When tetragonal PtCoNi2Si8 in P4mm, no. 99 is calculated with PW91, the density of states N(E) averaged over approximately EF ± 0.4 eV is 0.217 states/eV per atom. When monoclinic HfZrNb2O8 in P2, no. 3 is calculated with DFT (PBEsol), the density of states N(E) averaged over approximately EF ± 0.4 eV is 0.448 states/eV per atom. We ran DFT (PBEsol) on cubic V3Al2N in P4_132, no. 213 (lattice fixed to that of V3Ga2N) and found that its density of states N(E) averaged over approximately EF ± 0.4 eV is 0.586 states/eV per atom. We ran DFT-LDA on GeBiSbTe4 in C2/m (+0.5% biaxial strain in the (010) plane) (remark: doubtful: the average over energy may be far from the value at the Fermi level itself, and can even change the other way) and found that its density of states N(E) averaged over approximately EF ± 0.4 eV is 0.436 states/eV per atom. When orthorhombic VNbO4 in Pmma, no. 51 (uniaxial strain ε = -1.5% along [010]) is calculated with DFT (PBE), the density of states N(E) averaged over approximately EF ± 0.4 eV is 0.414 states/eV per atom, the spin polarization near EF is 50.37 %, the largest local magnetic moment (spin contribution) is 1.079 μ_B, the energy relative to the unstrained structure is 2.420 meV per atom and the longitudinal stress in uniaxial tension (+) or compression (−) is -2.765 GPa. When trigonal TaReSe4 in P-3m1, no. 164 (under an applied pressure of 6 GPa) is calculated with DFT-LDA, the density of states N(E) averaged over approximately EF ± 0.4 eV is 0.730 states/eV per atom. We ran DFT (PBE) on Fe6PtPd5 in P4/mmm (-1.6% uniaxial strain along [100]) and found that its density of states N(E) averaged over approximately EF ± 0.4 eV is 0.754 states/eV per atom, its spin polarization near EF is -56.00 %, its largest local magnetic moment (spin contribution) is 2.931 μ_B and its longitudinal stress in uniaxial tension (+) or compression (−) is -4.636 GPa. When monoclinic Pb2CGe in Cm, no. 8 is calculated with r2SCAN meta-GGA, the density of states N(E) averaged over approximately EF ± 0.4 eV is 0.315 states/eV per atom.